{"compound": "ordered Sn0.25Ge0.5Si0.25O2", "space_group": "Imm2", "method": "DFT (PBE)", "directionally averaged hole effective mass (harmonic mean) [m_0]": 1.356}
{"compound": "Zn2CdF2Br4", "space_group": "I4/mmm", "method": "DFT (PBEsol)", "directionally averaged hole effective mass (harmonic mean) [m_0]": 0.894, "Voigt–Reuss–Hill shear modulus [GPa]": 15.28, "isotropic Young's modulus in the Voigt–Reuss–Hill (VRH) scheme [GPa]": 40.36, "elastic tensor component C11 [GPa]": 59.64, "elastic tensor component C12 [GPa]": 23.45, "elastic tensor component C13 [GPa]": 15.96}
{"compound": "Sn3Ge6SeS5Te3", "space_group": "P31m", "method": "DFT (PBE)", "remark": "doubtful", "directionally averaged hole effective mass (harmonic mean) [m_0]": 0.342}
{"compound": "ordered W1.5Mo0.5S3O", "space_group": "Cm", "method": "DFT (r2SCAN)", "directionally averaged hole effective mass (harmonic mean) [m_0]": 0.681}
{"compound": "HfSSe", "space_group": "P3m1", "system": "sheet, 1 layer", "method": "DFT (PBE)", "directionally averaged hole effective mass (harmonic mean) [m_0]": 0.214}
{"compound": "Li6AsPO8", "space_group": "Pm", "method": "PBE+D3(BJ)", "directionally averaged hole effective mass (harmonic mean) [m_0]": 3.681}
{"compound": "ordered Mo0.75W0.25Se3", "space_group": "P4", "method": "PBE+D3(BJ)", "remark": "doubtful: the gap is so narrow that the bands may be inverted", "directionally averaged hole effective mass (harmonic mean) [m_0]": 0.552}
{"compound": "ScGa2Al3N6", "space_group": "C2/m", "method": "DFT (PBE)", "directionally averaged hole effective mass (harmonic mean) [m_0]": 0.536, "Voigt–Reuss–Hill shear modulus [GPa]": 154.8, "isotropic Young's modulus in the Voigt–Reuss–Hill (VRH) scheme [GPa]": 377.4, "highest Γ-point phonon frequency of the simulation cell [1/cm]": 688.5, "ΔE_mix vs. R-3m ScAlN2 and R-3m GaAlN2 [meV/atom]": 3.240}
{"compound": "ordered GeS0.5Se0.5", "space_group": "P21/m", "system": "2D slab, 4L", "method": "DFT-LDA", "remark": "doubtful", "directionally averaged hole effective mass (harmonic mean) [m_0]": 0.476}
{"compound": "ordered Na0.5Li0.5CrF4", "space_group": "Immm", "method": "PBE+U", "directionally averaged hole effective mass (harmonic mean) [m_0]": 4.787, "largest local magnetic moment (spin contribution) [Bohr magnetons]": 2.949}
{"compound": "ordered Ga0.2Al0.8As0.2P0.8", "space_group": "I-4", "method": "DFT (PBEsol)", "directionally averaged hole effective mass (harmonic mean) [m_0]": 0.298, "ΔE_mix vs. I-4 GaAl4As5 and I-4 GaAl4P5 [meV/atom]": 4.472}
{"compound": "ScAlInGaO6", "space_group": "R3", "method": "DFT (PBEsol)", "remark": "doubtful", "directionally averaged hole effective mass (harmonic mean) [m_0]": 3.893}